Relaxed structures from a DFT study of interstitial Ni at the P core of the 30° Shockley partial in InP (F-43m)

They can include metastable forms and reference structures, such as a clean host or a free molecule. Learned potentials proposed many of the starting structures, and made any amorphous part.

The defect in the dipole's cell (In288NiP288), relaxed in r2SCAN:
577
Lattice="22.3452 -20.4671 0.9988 21.172 20.4671 -0.9253 0 0 16.707" pbc="T T T"
P 13.001 9.782 -0.398
In 27.55 7.216 -0.259
P 27.513 9.773 -0.261
In 15.431 10.627 -0.271
In 29.908 10.641 -0.347
P 17.894 6.386 -0.223
P 25.143 6.372 -0.196
In 20.313 7.224 -0.19
P 20.282 9.779 -0.207
In 22.696 10.622 -0.206
P 15.463 13.189 -0.248
P 22.692 13.178 -0.168
In 17.887 14.04 -0.173
In 25.097 14.026 -0.208
In 17.967 3.835 -0.15
In 25.218 3.816 -0.134
P 17.961 16.598 -0.08
P 25.114 16.583 -0.128
In 20.384 17.466 -0.061
In 15.848 0.441 0.039
In 22.937 0.413 0.027
P 13.507 -0.476 0.143
In 20.7 -2.986 0.174
In 27.995 -2.978 0.238
In 13.545 -3.031 0.292
P 30.528 -7.224 0.396
P 32.974 -3.738 0.369
In 11.174 -6.563 0.483
In 32.948 -6.317 0.486
P 11.222 -4.045 0.499
P 8.735 -7.284 0.61
Ni 6.397 1.753 0.553
In 6.344 -3.065 0.705
In 35.415 -2.924 0.848
P 6.332 -0.493 0.859
In 3.964 0.397 0.969
P 42.96 -0.444 1.096
In 40.567 0.424 1.164
P 4.497 2.931 1.204
P 35.617 -0.393 1.277
P 6.933 6.504 1.442
In 35.928 3.886 1.516
In 6.997 4.013 1.486
P 9.934 -0.606 1.619
P 35.97 6.438 1.555
In 9.403 7.242 1.634
P 33.523 3.127 1.687
In 31.146 7.286 1.698
P 31.13 9.832 1.725
In 11.806 10.689 1.67
P 11.896 2.925 1.753
P 14.246 6.384 1.773
P 28.763 6.385 1.824
P 16.654 9.787 1.827
In 26.312 10.625 1.833
In 14.306 3.827 1.855
In 28.826 3.824 1.887
P 21.525 6.376 1.905
In 16.671 7.229 1.856
In 23.937 7.221 1.892
P 23.904 9.778 1.88
In 19.075 10.632 1.881
P 19.09 13.19 1.918
P 26.304 13.182 1.866
In 21.504 14.042 1.932
P 31.261 -0.453 1.978
P 19.183 2.975 1.959
P 26.427 2.969 1.958
In 21.597 3.821 1.972
P 21.564 16.599 2.023
In 23.974 17.462 1.999
P 24.173 -0.442 2.112
In 12.22 0.41 2.145
In 19.342 0.426 2.137
In 26.574 0.415 2.073
In 21.948 -16.624 2.25
P 16.94 -0.426 2.188
P 19.538 -17.483 2.297
P 22.012 -14.065 2.336
In 24.43 -13.219 2.348
In 21.995 -6.394 2.342
P 21.927 -3.839 2.266
In 17.099 -2.98 2.301
In 24.34 -2.992 2.274
In 33.506 0.661 2.331
In 17.201 -13.193 2.396
P 24.448 -10.659 2.377
P 17.202 -10.638 2.425
In 19.611 -9.795 2.377
In 26.863 -9.803 2.425
P 19.583 -7.238 2.359
P 26.855 -7.245 2.39
In 14.751 -6.403 2.445
P 14.705 -3.846 2.407
P 29.231 -3.836 2.36
In 31.651 -2.949 2.395
In 29.277 -6.392 2.465
In 9.949 -3.072 2.468
P 31.737 -10.659 2.572
In 12.374 -9.82 2.562
P 12.355 -7.269 2.604
P 34.166 -7.206 2.603
In 7.532 -6.437 2.707
In 7.778 0.563 2.722
In 36.601 -6.392 2.828
P 7.556 -3.883 2.761
P 36.658 -3.834 2.918
In 39.105 -3.005 3.015
P 2.959 -0.447 3.123
P 39.369 -0.457 3.234
In 0.575 0.437 3.161
In 36.978 0.376 3.346
P 8.223 2.996 3.505
P 37.102 2.96 3.569
In 34.775 7.268 3.661
In 10.668 3.759 3.814
In 32.38 3.986 3.803
P 10.609 6.339 3.752
P 32.345 6.514 3.79
In 13.022 7.235 3.847
P 13.015 9.804 3.78
In 29.925 10.657 3.824
In 27.557 7.235 3.913
P 27.524 9.792 3.913
In 15.44 10.647 3.906
P 15.458 13.208 3.93
P 15.53 2.974 3.983
P 30.036 2.967 3.962
In 17.957 3.819 4.034
In 25.218 3.822 4.038
P 17.89 6.376 3.956
P 25.152 6.378 3.978
In 20.31 7.224 3.988
P 20.289 9.782 3.97
In 22.703 10.634 3.972
P 22.718 13.195 4.008
In 17.883 14.046 4.009
In 25.128 14.054 3.971
In 30.121 0.388 4.106
P 22.815 2.97 4.067
P 17.943 16.602 4.11
P 25.2 16.617 4.053
In 20.363 17.465 4.121
P 27.73 -0.451 4.199
P 20.579 -0.438 4.21
In 15.655 0.428 4.239
In 22.973 0.419 4.191
P 23.161 -17.476 4.327
In 25.613 -16.666 4.307
In 20.718 -2.99 4.349
In 18.322 -16.629 4.393
P 25.645 -14.091 4.428
In 20.8 -13.211 4.428
P 23.208 -7.246 4.439
In 18.377 -6.395 4.45
P 18.316 -3.84 4.381
P 25.562 -3.845 4.382
In 27.982 -2.992 4.422
P 13.214 -0.435 4.366
P 18.392 -14.065 4.471
In 28.041 -13.18 4.544
P 20.814 -10.65 4.463
P 28.09 -10.624 4.533
In 16.002 -9.799 4.524
In 23.229 -9.804 4.461
P 15.974 -7.247 4.516
In 25.626 -6.4 4.468
P 32.989 -3.724 4.544
In 13.47 -2.986 4.473
P 13.602 -10.655 4.617
In 30.523 -9.785 4.643
P 30.533 -7.214 4.574
In 11.111 -6.354 4.661
In 32.954 -6.306 4.663
P 11.05 -3.761 4.674
P 8.731 -7.255 4.786
In 6.436 -2.963 4.88
P 6.759 -0.402 4.945
In 35.456 -2.966 5.019
In 4.314 0.431 5.138
In 33.593 0.654 5.129
P 42.875 -0.443 5.289
In 40.488 0.431 5.369
P 4.473 2.985 5.421
P 35.84 -0.468 5.481
In 6.901 3.847 5.542
P 6.94 6.405 5.612
In 35.954 3.895 5.674
P 35.979 6.445 5.737
In 9.376 7.224 5.806
In 11.8 10.685 5.847
P 33.567 3.105 5.86
In 31.14 7.296 5.896
P 31.128 9.839 5.904
P 11.88 2.897 5.976
In 28.814 3.83 6.029
P 14.242 6.369 5.958
P 28.757 6.39 5.996
In 16.667 7.224 6.034
P 16.654 9.784 6.001
In 26.312 10.62 6.01
P 19.192 2.976 6.135
P 26.417 2.969 6.131
In 14.303 3.806 6.058
In 21.604 3.821 6.148
P 21.528 6.376 6.081
In 23.94 7.22 6.066
P 23.904 9.777 6.056
In 19.076 10.63 6.056
P 19.097 13.188 6.09
P 26.3 13.175 6.05
In 21.511 14.045 6.101
In 23.985 17.48 6.146
P 31.469 -0.379 6.181
P 21.576 16.604 6.186
P 16.965 -0.435 6.283
P 24.145 -0.446 6.305
In 19.361 0.425 6.272
In 26.536 0.415 6.273
In 21.938 -16.618 6.417
P 19.524 -17.479 6.47
P 22.006 -14.06 6.51
In 24.424 -13.216 6.511
P 24.451 -10.654 6.548
P 19.581 -7.237 6.543
In 21.993 -6.396 6.524
P 14.706 -3.856 6.531
P 21.923 -3.841 6.452
P 29.258 -3.811 6.534
In 17.099 -2.988 6.456
In 24.336 -2.995 6.456
In 17.209 -13.189 6.572
P 17.204 -10.635 6.609
In 19.612 -9.794 6.557
In 26.865 -9.786 6.612
P 26.864 -7.228 6.57
In 14.756 -6.412 6.602
In 29.29 -6.373 6.643
In 31.681 -2.903 6.571
In 12.112 0.4 6.566
P 31.733 -10.672 6.748
In 12.375 -9.824 6.696
P 12.357 -7.274 6.689
P 34.162 -7.21 6.781
In 7.524 -6.441 6.89
In 9.927 -3.099 6.905
In 36.596 -6.396 7.019
P 7.524 -3.891 6.97
P 36.645 -3.84 7.127
In 39.084 -2.99 7.204
P 3.007 -0.425 7.179
In 7.684 0.453 7.2
In 0.61 0.437 7.27
P 39.307 -0.439 7.458
In 36.916 0.456 7.603
P 8.105 2.963 7.635
P 9.934 -0.625 7.728
P 37.103 3.011 7.758
In 34.762 7.281 7.836
P 10.581 6.33 7.925
In 10.571 3.752 7.975
In 32.366 3.902 7.951
P 32.354 6.456 7.956
In 13.002 7.224 8.022
P 13.008 9.795 7.955
In 29.908 10.641 8.002
P 29.999 3.001 8.127
P 17.899 6.39 8.134
In 27.55 7.215 8.094
P 20.286 9.783 8.148
P 27.514 9.772 8.09
In 15.437 10.635 8.082
In 22.7 10.628 8.149
P 15.467 13.196 8.106
In 25.105 14.034 8.147
In 30.175 0.454 8.21
P 15.568 2.978 8.166
P 22.811 2.967 8.248
In 17.979 3.839 8.21
In 25.218 3.817 8.219
P 25.143 6.372 8.157
In 20.318 7.228 8.165
P 22.699 13.184 8.186
In 17.891 14.044 8.18
P 25.131 16.59 8.228
P 27.782 -0.434 8.345
P 17.963 16.602 8.272
In 20.386 17.47 8.29
P 20.532 -0.434 8.397
In 15.863 0.442 8.394
In 22.937 0.413 8.38
P 23.143 -17.474 8.498
In 25.565 -16.613 8.496
In 20.7 -2.986 8.527
P 13.525 -0.48 8.498
In 18.335 -16.618 8.576
P 25.636 -14.056 8.603
In 20.804 -13.207 8.608
P 20.82 -10.648 8.64
In 23.235 -9.804 8.636
P 23.216 -7.245 8.614
In 18.362 -6.39 8.628
In 25.631 -6.391 8.646
P 18.292 -3.833 8.56
P 25.574 -3.835 8.558
In 13.548 -3.036 8.646
In 27.995 -2.978 8.592
P 18.396 -14.058 8.65
In 28.06 -13.21 8.693
P 28.091 -10.646 8.705
In 15.985 -9.795 8.702
P 15.954 -7.238 8.697
P 32.974 -3.737 8.724
P 13.575 -10.628 8.794
In 30.518 -9.794 8.817
P 30.528 -7.222 8.752
In 11.176 -6.568 8.83
In 32.949 -6.316 8.841
P 11.225 -4.051 8.838
P 8.737 -7.284 8.955
In 6.346 -3.003 9.07
In 35.414 -2.924 9.202
P 6.395 -0.44 9.196
In 4.06 0.469 9.339
P 42.961 -0.439 9.444
In 40.567 0.426 9.516
P 35.615 -0.392 9.63
P 4.409 3.003 9.599
In 6.861 3.832 9.703
P 6.925 6.39 9.793
In 35.929 3.887 9.869
P 35.97 6.439 9.908
P 9.979 -0.638 9.97
P 33.523 3.128 10.04
In 9.362 7.21 9.988
In 11.795 10.677 10.025
P 11.895 2.926 10.1
P 14.245 6.385 10.128
In 31.147 7.284 10.05
P 31.131 9.831 10.074
In 14.305 3.829 10.216
In 28.827 3.824 10.24
P 28.763 6.384 10.177
In 16.67 7.23 10.211
In 23.937 7.22 10.246
P 16.653 9.787 10.181
P 23.903 9.776 10.234
In 19.074 10.632 10.235
In 26.312 10.62 10.186
P 26.305 13.175 10.218
P 31.26 -0.453 10.332
P 19.186 2.975 10.319
P 26.427 2.969 10.311
In 21.598 3.82 10.328
P 21.525 6.375 10.26
P 19.089 13.19 10.271
In 21.504 14.042 10.284
In 23.972 17.464 10.34
In 26.573 0.415 10.426
P 21.561 16.6 10.375
P 16.946 -0.428 10.545
P 24.172 -0.441 10.466
In 12.244 0.412 10.497
In 19.347 0.425 10.493
P 19.531 -17.482 10.648
In 21.937 -16.62 10.6
P 21.926 -3.84 10.619
In 24.339 -2.991 10.628
P 22.008 -14.062 10.689
In 17.202 -13.193 10.748
In 24.422 -13.21 10.697
P 24.446 -10.652 10.73
In 19.611 -9.795 10.729
P 19.582 -7.239 10.712
P 26.855 -7.245 10.746
In 21.995 -6.396 10.695
P 29.231 -3.836 10.714
In 17.101 -2.981 10.655
In 31.651 -2.949 10.749
In 33.505 0.662 10.684
P 17.202 -10.639 10.778
In 26.865 -9.803 10.784
In 14.752 -6.406 10.799
In 29.277 -6.393 10.821
P 14.707 -3.849 10.761
In 9.961 -3.104 10.82
P 31.728 -10.682 10.925
In 12.375 -9.821 10.915
P 12.356 -7.27 10.955
P 34.162 -7.216 10.957
In 7.533 -6.447 11.052
P 7.56 -3.898 11.1
In 7.831 0.435 11.12
In 36.596 -6.397 11.182
P 36.655 -3.838 11.271
In 39.102 -3.007 11.367
P 2.968 -0.444 11.44
In 0.581 0.434 11.506
P 39.365 -0.458 11.583
In 36.975 0.376 11.699
P 8.131 2.92 11.773
P 37.1 2.96 11.922
In 34.775 7.269 12.015
In 10.586 3.723 12.126
P 10.582 6.309 12.099
P 32.345 6.515 12.144
P 13.004 9.787 12.133
In 32.381 3.987 12.157
In 12.998 7.214 12.198
In 29.926 10.649 12.175
P 15.52 2.971 12.343
P 30.036 2.968 12.316
P 17.885 6.373 12.312
P 25.152 6.377 12.331
In 20.306 7.219 12.343
In 27.557 7.233 12.267
P 20.283 9.776 12.324
P 27.524 9.789 12.266
In 15.429 10.637 12.259
In 22.697 10.626 12.325
P 15.451 13.2 12.283
In 25.119 14.034 12.32
P 22.816 2.969 12.422
In 17.949 3.816 12.391
In 25.218 3.82 12.393
P 22.708 13.184 12.361
In 17.876 14.04 12.361
P 25.18 16.593 12.397
In 22.973 0.418 12.546
In 30.12 0.388 12.46
P 17.937 16.597 12.462
In 20.356 17.461 12.471
P 27.729 -0.45 12.553
P 20.579 -0.44 12.567
In 15.658 0.426 12.595
P 23.129 -17.476 12.687
In 18.32 -16.629 12.748
In 25.547 -16.613 12.689
P 18.316 -3.842 12.736
P 25.561 -3.844 12.736
In 20.719 -2.992 12.703
P 13.218 -0.436 12.722
P 18.39 -14.065 12.825
P 25.629 -14.057 12.791
In 20.798 -13.211 12.783
P 20.813 -10.651 12.817
In 23.227 -9.804 12.815
P 23.207 -7.245 12.793
In 18.377 -6.396 12.804
In 25.624 -6.399 12.822
In 13.475 -2.987 12.827
In 27.981 -2.992 12.776
In 28.055 -13.213 12.871
P 28.091 -10.649 12.882
In 16.002 -9.8 12.878
P 15.974 -7.248 12.871
P 30.532 -7.223 12.928
P 32.988 -3.729 12.898
P 13.601 -10.654 12.972
In 30.518 -9.796 12.994
In 11.114 -6.363 13.016
In 32.952 -6.312 13.017
P 11.057 -3.77 13.031
P 8.734 -7.265 13.132
In 6.422 -3.032 13.224
P 6.71 -0.476 13.277
In 35.455 -2.969 13.373
In 4.282 0.426 13.475
In 33.593 0.654 13.483
P 42.868 -0.446 13.629
In 40.482 0.429 13.717
P 35.84 -0.47 13.834
P 4.441 2.973 13.752
In 6.879 3.791 13.876
In 35.955 3.895 14.029
P 6.936 6.363 13.951
P 35.979 6.444 14.091
P 33.567 3.105 14.214
In 9.363 7.201 14.161
In 11.794 10.673 14.201
P 11.817 2.897 14.316
P 14.225 6.36 14.309
In 31.14 7.296 14.251
P 31.127 9.84 14.26
In 14.257 3.796 14.404
In 28.815 3.83 14.383
P 21.526 6.373 14.434
P 28.757 6.39 14.351
In 16.654 7.214 14.386
In 23.938 7.216 14.419
P 16.645 9.775 14.354
P 23.901 9.772 14.41
In 19.067 10.622 14.409
In 26.309 10.614 14.364
P 19.087 13.18 14.443
P 26.296 13.168 14.403
P 31.469 -0.38 14.534
P 19.189 2.973 14.488
P 26.418 2.969 14.486
In 21.602 3.819 14.501
In 21.501 14.034 14.454
P 21.56 16.591 14.538
In 23.968 17.455 14.49
P 16.962 -0.437 14.641
In 19.358 0.423 14.627
In 26.536 0.415 14.627
P 24.146 -0.446 14.659
P 19.516 -17.481 14.828
In 21.928 -16.619 14.785
P 21.923 -3.841 14.807
In 17.099 -2.989 14.811
In 24.335 -2.995 14.81
P 22.001 -14.06 14.867
In 17.209 -13.19 14.927
In 24.416 -13.208 14.879
P 24.448 -10.648 14.907
In 19.612 -9.794 14.912
P 19.58 -7.238 14.898
P 26.864 -7.233 14.92
In 21.993 -6.397 14.878
P 14.706 -3.856 14.888
P 29.258 -3.813 14.886
In 31.68 -2.904 14.924
In 12.098 0.41 14.912
P 17.203 -10.636 14.964
In 26.867 -9.793 14.957
P 12.356 -7.272 15.049
In 14.756 -6.412 14.957
In 29.289 -6.375 14.994
P 31.728 -10.69 15.099
In 12.374 -9.823 15.053
P 34.159 -7.219 15.134
In 7.527 -6.468 15.241
P 7.534 -3.92 15.314
In 9.933 -3.111 15.263
In 36.593 -6.402 15.373
P 36.644 -3.845 15.48
P 2.966 -0.453 15.499
In 7.676 0.329 15.485
In 39.082 -2.994 15.558
In 0.583 0.437 15.617
P 39.309 -0.442 15.812
In 36.918 0.454 15.956
P 8.016 2.893 16.01
P 9.93 -0.635 16.085
P 37.103 3.009 16.113
In 34.762 7.281 16.191
In 10.502 3.696 16.35
In 32.366 3.902 16.305
P 10.564 6.294 16.279
P 32.353 6.457 16.311
In 12.985 7.205 16.375
P 15.553 2.976 16.505
P 29.999 3.001 16.481
In 30.176 0.453 16.563
P 22.811 2.966 16.601
P 27.782 -0.434 16.699
P 20.532 -0.434 16.751
P 23.151 -17.479 16.855
In 18.334 -16.619 16.935
In 25.59 -16.643 16.861
P 18.292 -3.833 16.915
P 25.575 -3.837 16.91
P 18.395 -14.059 17.006
P 25.632 -14.077 16.959
In 20.803 -13.208 16.966
In 28.045 -13.214 17.005
P 20.82 -10.649 16.995
In 23.234 -9.802 16.994
P 23.216 -7.244 16.97
In 18.362 -6.39 16.983
In 25.632 -6.393 16.997
P 28.091 -10.65 17.052
P 13.574 -10.628 17.149
In 15.985 -9.795 17.056
P 15.954 -7.238 17.052
In 30.519 -9.796 17.163
